DFT results

DFT (PBEsol) predicts that the band of the O-H stretch of weakly hydrogen-bonded OH bonded to three La (the higher in wavenumber of 2 such; one mode per cell) on hydroxylated h-La2O3(0001) (10.0 OH nm⁻²) (computational cell 1.2 nm² in area) (remark: one of several forms of this termination) has a bond length averaged over the stretching bonds of 0.984 Å.

DFT (PBEsol) predicts that the band of the Al-O stretch of OH bonded to Al (one mode per cell) at the reacting site after the step O-H* + HfCl4 → O-HfCl3* + HCl on a-Al2O3 surface at a coverage of 7.2 OH/nm² (computational cell 1.1 nm² in area) (remark: one small patch, and a learned potential made the glass; other bonds also changed, which the equation doesn't show; the product may have lower forms) has a bond length averaged over the stretching bonds of 1.701 Å.

DFT (PBEsol) predicts that the band of the symmetric C-H stretch of CH2 bonded to C and Si (one mode per cell) at the reacting site after the step O-H* + Si(nPr)Cl3 → O-Si(nPr)Cl2* + HCl on hydroxylated m-HfO2(-111) with 2.3 terminal and 2.3 bridging OH groups per nm² (computational cell 1.3 nm² in area) (remark: the product may have lower forms) has a bond length averaged over the stretching bonds of 1.108 Å.

rev-vdW-DF2 predicts that the band of the Si-O stretch of OH bonded to Si (mixed with the bend of OH bonded to Si; motion of the slab's own bonds; 5 modes per cell) at the reacting site before the step O-H* + SiH3(NiPr2) → O-SiH3* + HNiPr2 on α-cristobalite SiO2(101) slab bearing 4.9 single silanols (≡Si-OH) per square nanometer of surface (computational cell 1.6 nm² in area) has a bond length averaged over the stretching bonds of 1.644 Å.

DFT (PBEsol) predicts that the band of the C-H stretch of CH bonded to two C and Ru (5 modes per cell) at the reacting site after the step RuCp2 → Ru(C5H5)* + C5H5* on bare Ir(111) surface (computational cell 1.0 nm² in area) (remark: the product may have lower forms) has a bond length averaged over the stretching bonds of 1.091 Å.

DFT (PBEsol) gives the band of the Ga-O stretch of OH bonded to Ga (one mode per cell) at the reacting site before the step O-H* + O-SiH2(NHtBu)* → (O)2SiH2* + tBuNH2 (earlier: SiH2(NHtBu)2 binds at O-H and loses NHtBu as tBuNH2) on a-InGaZnO4 surface at a coverage of 6.9 OH/nm² (computational cell 1.2 nm² in area) (remark: one small patch, and a learned potential made the glass) a bond length averaged over the stretching bonds of 1.828 Å.

r²SCAN+rVV10 gives the band of the C-H stretch of CH3 bonded to N (the lower in wavenumber of 2 such; one mode per cell) at the reacting site after the step HfCp(NMe2)3 → Hf(C5H5)(NMe2)2* + NMe2* on bare Si(100), with buckled dimers (p(2×2)) (1.2 nm² cell) (remark: the product may have lower forms) a bond length averaged over the stretching bonds of 1.104 Å and a Cartesian force constant of the bonded pair projected onto the bond axis of 26.6 eV/Å².

r²SCAN+rVV10 gives the band of the Ga-O stretch of OH bonded to Ga (5 modes per cell) at the reacting site before the step O-H* + MoO2Cl2 → O-MoO2Cl* + HCl on GaAs(110), with one OH on each top Ga and one H on each top As (1.4 nm² cell) a bond length averaged over the stretching bonds of 1.823 Å and a Cartesian force constant of the bonded pair projected onto the bond axis of 17.1 eV/Å².